DFT results

compound	space group	functional	bulk modulus K [GPa]	measured
InS (indium(II) sulfide)	#194	r2SCAN+rVV10	32	-
Rb₃Mg₂BrCl₆	#139	r2SCAN+rVV10	29	-
GeS₂ (germanium disulphide)	#24	r2SCAN+rVV10	33	GeS2 (amorphous): bulk modulus = 13.5 GPa
ZrGeSi	#63	PBEsol	129	-
LaPaC2	R-3m	r2SCAN+rVV10	135	-
NiGa2	I4/mmm	r2SCAN	127	-
Hf3Ta2Si6S	Pmmn	r2SCAN	165	-
SrPtSn	#189	PBEsol	79	-
LiNi₆I₁₂Br	#148	r2SCAN+rVV10	25	-
WTeSe	#160	r2SCAN+rVV10	46	-
Sb₈Te₃	#166	r2SCAN+D4	25	-
NbNiSi	#62	r2SCAN	222	-
Ta5Au4C3	P3m1	r2SCAN	211	-
ordered Ta₀.₅Nb₀.₅W	#225	r2SCAN	250	-
CdZn7Se8	F-43m	r2SCAN	63	-
Bi₁₃O₂₀	#197	r2SCAN	57	-